At the DFT-PBE level, YMn2Ge2C (space group P4/mmm, no. 123) shows a calculated density of 7.062 g/cm^3, an average nearest-neighbor distance of 2.254 Å, an a-axis lattice constant of 3.919 Å, a lattice constant c of 5.452 Å and an average Y-site bond length (18 nearest neighbors) of 3.142 Å.
At the rSCAN level, HfZrN2 (space group P-6m2) (-3% biaxial strain in the (0001) plane, other dimensions held) (remark: doubtful) shows a mean carrier speed at the Fermi energy of 5.100 10⁵ m/s.